Simulation summary

| formula | space group | case | theory | remark | energy of formation [eV] |
|---|---|---|---|---|---|
| ordered BiSbS1.5Te1.5 | - | neutral antisite Bi on the Te sublattice (next to 2 Bi and 1 Sb) in a sheet, 20-atom cell, from the pure elements | HSE06 | doubtful: it includes the strain energy of another functional's geometry | 1.1 |
| PdAu3In3Sn3 | P3m1 | neutral missing In atom (next to 1 Au, 3 Pd and 6 Sn), 30-atom cell, from the pure elements | HSE06 | doubtful: it includes the strain energy of another functional's geometry | 1.3 |
| Sr4Zn3Ge | Pmm2 | neutral Ge vacancy, 32-atom cell, from the pure elements | r2SCAN | - | 1.8 |
| ScHCl | R-3m | neutral Cl interstitial, 24-atom cell, from the pure elements | PET-OMAD-S (machine-learned potential) | doubtful: it includes the strain energy of another functional's geometry | 0.4 |
| MgZn5SeTe5 | P3m1 | neutral missing Te atom (site 5 of 5), 36-atom cell, from the pure elements | PBEsol | - | 3.2 |
| Sr3LaTaAl3O12 | Amm2 | neutral missing Sr atom (site 1 of 2), 40-atom cell, from the pure elements | r2SCAN | - | 9.6 |
| Zn7SSe6 | Imm2 | neutral antisite S on the Se sublattice (site 2 of 3), 28-atom cell, from the pure elements | HSE06 | doubtful: it includes the strain energy of another functional's geometry | -0.2 |
| Ga7AlN5P3 | Pm | neutral missing Ga atom (site 1 of 7), 32-atom cell, from the pure elements | r2SCAN+D3(BJ) | doubtful: it includes the strain energy of another functional's geometry | 4.1 |
| La4Cu4O4SSe3 | P4mm | neutral O vacancy, 32-atom cell, from the pure elements | PBEsol | - | 6.2 |
| ordered In0.25Ga0.25Al0.5P | I-42m | neutral antisite Ga on the Al sublattice, 40-atom cell, from the pure elements | HSE06 | doubtful: it includes the strain energy of another functional's geometry | 0.5 |
| V13Pd3 | Amm2 | neutral missing vanadium atom (site 3 of 7), 32-atom cell, Pd-rich | HSE06 | doubtful: it includes the strain energy of another functional's geometry | 3.1 |
| AcHgO6I | P312 | neutral Ac self-interstitial, 27-atom cell, from the pure elements | PBEsol | - | -3.3 |
| HfPd4In3 | I4/mmm | neutral missing Pd atom, 32-atom cell, from the pure elements | r2SCAN+SOC | doubtful: it includes the strain energy of another functional's geometry | 1.3 |
| Ti3CoPd2 | P4/mmm | neutral missing Co atom, 24-atom cell, from the pure elements | AM05 | doubtful: it includes the strain energy of another functional's geometry | 1.9 |
| Sn5GeSe6 | C2/m | neutral antisite Sn on the Se sublattice (site 1 of 2), 36-atom cell, from the pure elements | PET-OMat-S (machine-learned potential) | doubtful: the cell's symmetry or starting geometry may have kept it from a lower structure | 1.6 |
| ordered SnS1.5Te0.5 | - | neutral missing Sn atom (next to 5 S and 1 Te) in a sheet, 36-atom cell, from the pure elements | r2SCAN+SOC | doubtful: it includes the strain energy of another functional's geometry | 2.3 |